ordered Ga0.5Al0.5AsSb2 (Cm)
functional: r²SCAN
formation energy: 0.02 eV per atom

MgZn5Te6 (Pmm2)
functional: N12
harmonic average of the effective mass of holes over crystal directions: 0.227 m0

KLiMgS2 (I-4m2)
functional: GGA-PBEsol
harmonic average of the effective mass of holes over crystal directions: 1.131 m0
GH: 11.44 GPa
aggregate Young's modulus Y (VRH): 30.12 GPa
elastic stiffness coefficient c11: 70.33 GPa
elastic stiffness coefficient c12: 8.57 GPa

Cu3AsSe3S (R3m), at 2 GPa
functional: r²SCAN
frequency of the lowest Γ-point optical mode (negative values denote imaginary frequencies): 61.73 cm-1

Ag2Br2Cl2Hg (C2), [001]–[010] shear strain: +1.12%
functional: GW (G0W0@r2SCAN)
calculated electronic band gap: 2.95 eV

AlGa2NP2 (Imm2), under biaxial strain of -3% in the (001) plane
functional: GGA-PBEsol
V/N: 16.1 A^3/atom

Mg6Zn2N (Fm-3m)
functional: PET-OMat-S (machine-learned potential)
remark: without LO-TO splitting
top zone-centre optical mode: 472 cm-1

ordered WSe0.25Te1.75 (Cm), -0.8% [001] uniaxial strain
functional: rVV10
energy difference ΔE with respect to the unstrained lattice: 0.625 meV/atom
uniaxial stress (tension positive): -0.968 GPa

ordered Zn0.5Cd0.5SnP1.5Sb0.5 (P1)
functional: r²SCAN
V/N: 26.1 A^3/atom

L12 Pt3In (Pm-3m), +3.6% uniaxial strain along [001], other dimensions held
functional: r2SCAN+SOC
mean density of states in a window of roughly ±0.2 eV centred on EF: 0.723 states/eV per atom
mean Fermi speed: 3.424 10⁵ m/s
energy difference ΔE with respect to the unstrained lattice: 17.62 meV/atom
uniaxial stress (tension positive): 9.253 GPa

AgK2O2Rb3Te (P-4m2)
functional: HSE06
formation energy: -1.01 eV per atom

Rb3YCl6 (R-3), on the lattice of Rb3YBr6
functional: GGA-PBEsol
frequency of the lowest Γ-point optical mode (negative values denote imaginary frequencies): 40.24 cm-1
average high-frequency dielectric constant: 2.292
n_avg (long-wavelength limit, mean over directions): 1.514
birefringence (ne − no): 0.022

Au3Cu (Pm-3m), +1% biaxial strain in the (110) plane
functional: HSE06
remark: without LO-TO splitting
top zone-centre optical mode: 156 cm-1

ordered K0.5Cs0.5LiS (P4mm)
functional: GGA-PBEsol
Debye temperature from elastic constants: 247.5 K

AgLiS (F-43m)
functional: GGA-PBEsol
calculated electronic band gap: 0.28 eV

TaMo (Fd-3m)
functional: OFR2
mean density of states in a window of roughly ±0.2 eV centred on EF: 0.708 states/eV per atom
mean Fermi speed: 6.754 10⁵ m/s

Al4CuTi (P4/mmm)
functional: EAM (force field)
remark: doubtful: it relaxed to a cell whose proportions differ from the given one's by over 8%
V/N: 19.0 A^3/atom

CaSrTe3Zn (Cmcm)
functional: HSE06
electron effective mass m*: 0.34 m0

GePdS4 (P2/m)
functional: r2SCAN+rVV10
a: 5.964 Å
lattice parameter b: 3.447 Å
cell parameter along the c axis: 6.062 Å
mass per unit volume: 4.321 g/cm³
average nearest-neighbor distance ⟨dNN⟩: 2.378 Å
lattice angle β of the conventional cell: 108.6 °

In2NZn6 (Fm-3m)
functional: r2SCAN+SOC
remark: doubtful: the k-mesh, or the interpolation on it, may be too coarse
mean density of states in a window of roughly ±0.2 eV centred on EF: 0.227 states/eV per atom

Mg2CdZnSe4 (P-4m2)
functional: MACE-MPA-0 (machine-learned potential)
elastic stiffness coefficient c44: 25.01 GPa
Poisson's ratio (Voigt–Reuss–Hill average): 0.329
longitudinal sound velocity vl (polycrystalline): 4.098 km s⁻¹
transverse wave speed cT in a polycrystalline solid: 2.067 km s⁻¹
Debye temperature from elastic constants: 230.1 K

TaCoIr2 (I-4m2)
functional: rev-vdW-DF2
V/N: 14.1 A^3/atom

ZrPtSe2Te2 (Pm)
functional: r2SCAN+D3(BJ)
a: 6.169 Å
lattice parameter b: 3.866 Å
cell parameter along the c axis: 6.437 Å
mass per unit volume: 7.569 g/cm³
average nearest-neighbor distance ⟨dNN⟩: 2.612 Å
mean bond length at the Pt site for 6-fold coordination: 2.658 Å

ordered Hg0.5Zn0.5Se0.5Te0.5 (Cc)
functional: PET-OMAD-S (machine-learned potential)
K0: 49 GPa